Calculated properties

rutile SnO$_{2}$, Sb$_{Sn}$–In$_{Sn}$ complex, most stable geometry for each charge state by DD-r2SCAN (remark: not checked against measurements) → relaxation volume at charge +1, Fermi level at the top of the valence band 2.2 Å^3, relaxation volume in charge state +1 with the Fermi level at the conduction band minimum 10.8 Å^3
rhombohedral YOF (space group R-3m, No. 166), Au$_{Y}$ center by HSE06 hybrid DFT (remark: this charge state isn't settled) → r$_{min}$(Au–O), charge state q = +4 1.93 Å, displacement of Au from the lattice site in charge state +4 0.11 Å, r$_{min}$(Au–O), charge state q = +3 1.93 Å, displacement of Au from the lattice site in charge state +3 0.12 Å, r$_{min}$(Au–O), charge state q = +2 1.90 Å, displacement of Au from the lattice site in charge state +2 0.80 Å
monoclinic ZrO$_{2}$, V$_{O}$–Si$_{Zr}$ complex, C1-symmetric defect at the 3-fold O site, q = -1 by HSE06 at r2SCAN's lattice → mean separation of the defect's silicon atom from 2 neighbouring oxygen atoms 1.702 Å
interstitial H in amorphous In-Sn-Zn oxide (In:Sn:Zn = 1:1:1), 150-atom sample no. 3 by HISS (remark: a learned potential made the glass; the activation energy is too high, to judge by measurements on In-Ga-Zn oxides) → effective long-range hopping barrier with the deepest site as energy zero, charge +1 1.22 eV
ordered Mg0.125Zn0.875Se (space group F-43m), B dopant on a Zn site, ordered alloy, 24g site, 4 Se nearest neighbours at a mean 2.46 Å, elemental reservoirs by r2SCAN with HSE06 band edges (remark: not checked against measurements) → formation energy with the Fermi level at midgap 2.63 eV, defect charge state q (E$_{F}$ at midgap) 1 e
orthorhombic Si$_{2}$N$_{2}$O (space group Cmc2$_{1}$, No. 36), cleavage along the (100) plane, sinoite, lattice a > b > c, cut with one atomic plane's atoms distributed over both faces, O outermost on each by r2SCAN meta-GGA (remark: this cut was chosen for its relaxed work, and a flat one may break fewer bonds) → max. atomic magnetic moment (rigid opening displacement δ = 2.6 Å) 0.32 μB, max. atomic magnetic moment (rigid opening displacement δ = 3.6 Å) 0.37 μB, maximum atomic moment m$_{max}$ in the large-separation limit of rigid cleavage 0.38 μB
zinc blende SiC, Cu$_{Si}$ center, total magnetic moment 2 μB for q = -1 and 1 μB for q = -2 by HISS + one-dimensional multiphonon theory with HSE06 coupling (remark: the spin is unsure; from an extrapolated curve; such values missed their lab check badly, and real capture can be far faster) → σ$_{n}$ (direct multiphonon, 300 K, q = -1) 6.6e-17 cm²
a 6-atom Re cluster on Rh(111), lowest form found, unreacted with the surface by r2SCAN+rVV10 (remark: this method missed its lab check; the program warned about an electronic state; the slab's magnetism may be an artefact) → island binding energy per atom with respect to well-separated adatoms (> 0 if bound) 1.27 eV, detachment energy of one atom to an isolated adatom 1.72 eV, formation energy per atom relative to the bulk metal 1.49 eV, E$_{b}$ = (E$_{slab}$ + n E$_{atom}$ − E$_{cluster}$/slab)/n 6.47 eV, reaction energy for dissociation into adsorbed fragments of 4 and 2 atoms 2.52 eV, reaction energy for dissociation into adsorbed fragments of 3 and 3 atoms 2.25 eV